With DFT-r2SCAN, we obtain for Mo3O8F2 (P1, no. 1) a formation energy of -2.18 eV per atom. Calculations on LiScMo3O8 (P63mc, no. 186) with r2SCAN+U yield a formation energy of -2.36 eV per atom. With DFT-r2SCAN, we obtain for CaLaAgS3 (Pnma, no. 62) a formation energy of -1.86 eV per atom. With r2SCAN+U, we obtain for KNiO2 (Pbca) a formation energy of -1.20 eV per atom. With DFT-r2SCAN, we obtain for In2GeAs (P-4m2) a formation energy of -0.07 eV per atom. Calculations on LiCuB2S4 (I-4, no. 82) with DFT-HSE06 yield a formation energy of -0.67 eV per atom. With r2SCAN0, we obtain for Mg2Hf3O8 (P4332) a formation energy of -3.52 eV per atom. With DFT-r2SCAN, we obtain for Ca2ScTaO6 (P21/m, no. 11) a formation energy of -3.48 eV per atom.